Within r²SCAN, a (100)-oriented surface of orthorhombic magnesium tin nitride (MgSnN2) (Pna2_1) (d_slab = 14.8 Å) is found to have an electron affinity of 4.32 eV.

Within MS0, a (001)-oriented surface of tetragonal zinc diarsenide (ZnAs2) (P4_32_12) (d_slab = 9.7 Å) is found to have an electron affinity of 3.50 eV.

trigonal CsNaPH(11-20) (P3m1) (d_slab = 5.1 Å) was studied in HSE06, where its electron affinity equals 1.27 eV.

Within LDA, a two-dimensional (2D) nanosheet of 3R-tungsten disulfide (number of layers: 2) (remark: doubtful) is found to have an electron affinity of 4.21 eV.

Within HSE06+D3(BJ), a two-dimensional (2D) nanosheet of orthorhombic BiSbSe3 (Pmn2_1) (number of layers: 3) (remark: doubtful) is found to have an electron affinity of 4.00 eV.

Within PBEsol, a (11-20) slab of ScCuO2 (ca. 10 Å thick, outermost scandium exchanged for yttrium) is found to have an electron affinity of 1.43 eV.

A neutral vacancy on the sulfur sublattice (next to 1 Hf and 2 Zr) in a sheet of HfZr2S3Se3 (27-atom host supercell) was studied in HSEsol, where its electron affinity equals 4.75 eV.

tetragonal Mg3ZnO4(100) (P4/nmm) (d_slab = 7.5 Å) was studied in HSE06, where its electron affinity equals 2.69 eV.

Within LDA, monoclinic InHBr(001) (C2/m) (d_slab = 13.4 Å) is found to have an electron affinity of 3.24 eV.

Within LDA, trigonal Cs3Cl2Br(11-20) (P-3m1) (d_slab = 12.4 Å) is found to have an electron affinity of 1.83 eV.

Within HSE06, monoclinic CdZn4Te5(010) (Cm) (d_slab = 6.5 Å) is found to have an electron affinity of 3.31 eV.

Within r²SCAN+D3(BJ)+SOC, monoclinic Ga2Al5N7(100) (C2/m) (d_slab = 9.1 Å) (remark: doubtful: the cells may differ in a second way, such as a distortion that only some of them made, so their differences needn't come from the stated change) is found to have an electron affinity of 2.60 eV.

orthorhombic SnSiGe2(010) (Pmc2_1) (H-terminated 7.1 Å slab) was studied in vdW-DF2, where its electron affinity equals 3.86 eV.

Within r²SCAN, cubic K2NaCrH6(110) (Fm-3m) (d_slab = 11.4 Å) is found to have an electron affinity of 2.18 eV.

A two-dimensional (2D) nanosheet of monoclinic CoI3 (C2/m) (number of layers: 3) was studied in LDA, where its electron affinity equals 4.97 eV.

Within r²SCAN, CuPt-ordered Ga2PAs(11-20) (d_slab = 5.9 Å) is found to have an electron affinity of 4.85 eV.

Within LDA, a sheet of Sn2SSe3 (Cm) (2 layers) (remark: doubtful) is found to have an electron affinity of 5.49 eV.

Within HSE06, tetragonal AuTlS2(100) (P4/mbm) (d_slab = 7.4 Å) is found to have an electron affinity of 4.61 eV.

Within HSE06, a sheet of GeTe (P3m1) (3 layers) (remark: doubtful) is found to have an electron affinity of 4.39 eV. In the lab, GeTe (R3m) shows an electron affinity of 4.2 eV (2e+20 carriers per cm³, from Al-Al2O3-GeTe junction, tunnelling).

Within HISS+SOC, tetragonal La2AsSb(110) (P4/mmm) (d_slab = 12.6 Å) (remark: doubtful: this k-mesh is coarse for a metal) is found to have an electron affinity of 4.01 eV.

A (110) slab of BeSnSb2 (~11 Å thick, indexed on the ordered crystal's axes) was studied in HISS, where its electron affinity equals 4.61 eV.

The (110) surface of Ba2CdP2 (Cmc21) (12.9 Å film) was studied in HSE06, where its electron affinity equals 1.53 eV.

Within HSE06+D3(BJ), a two-dimensional (2D) nanosheet of monoclinic W2S3Te (C2/m) (number of layers: 4) is found to have an electron affinity of 3.35 eV.

Within HSE06, a two-dimensional (2D) nanosheet of AgCoCl3 is found to have an electron affinity of 4.40 eV.

A (110)-oriented surface of cubic cadmium polonide (CdPo) (F-43m) (d_slab = 9.5 Å) was studied in r²SCAN, where its electron affinity equals 4.01 eV.

trigonal Mg2CdHgTe4(11-20) (P3m1) (d_slab = 6.9 Å) was studied in SOGGA, where its electron affinity equals 3.62 eV.

orthorhombic Pb5Se4Te(001) (Immm) (d_slab = 10.9 Å) was studied in HSE06, where its electron affinity equals 4.29 eV.

Within PBEsol, a (100)-oriented surface of monoclinic gallium diiodide (GaI2) (C2) (d_slab = 20.6 Å) is found to have an electron affinity of 4.04 eV.

Within HSEsol, a two-dimensional (2D) nanosheet of monoclinic HfPt4S2Se8 (Cm) (1-layer) is found to have an electron affinity of 4.45 eV.

Within MS2, a (001)-oriented surface of sodium chloride (NaCl) (d_slab = 5.6 Å) is found to have an electron affinity of 1.33 eV. Experiment gives NaCl (Fm-3m) an electron affinity of 0.5 eV.

Within LAK, a (001)-oriented surface of cubic tin dioxide (SnO2) (Fd-3m) (d_slab = 6.7 Å) is found to have an electron affinity of 4.85 eV. In the lab, SnO2 (rutile, P42/mnm) shows an electron affinity of 4.5 eV (approximate, from conduction band minimum versus vacuum).

Within TM, monoclinic InGaS2Se(010) (Cm) (d_slab = 5.7 Å) is found to have an electron affinity of 4.10 eV.